DFT results

We ran DFT (LDA) on rhombohedral Hg2IrCu3 (R-3m) and found that its density of electronic states g(E) within roughly 0.4 eV on either side of the Fermi level is 0.421 states/eV per atom.
We ran vdW-DF3-opt2 on trigonal Ta2WSnSe8 (P3m1) and found that its density of electronic states g(E) within roughly 0.4 eV on either side of the Fermi level is 0.514 states/eV per atom.